Simulation summary

Formula	Space group	System	Functional	Calculated band gap [eV]
Zn5S4Te	I-4m2	-3% biaxial strain in the (001) plane	PBE	0.9